Crystal; Symmetry; Method; Remark; Result
MgTi₃Co₄; No. 166; r²SCAN; -; bulk modulus 145 GPa
TbZrB₄; No. 191; r²SCAN; 4f moments left out; net magnetic moment 0.0 μB/atom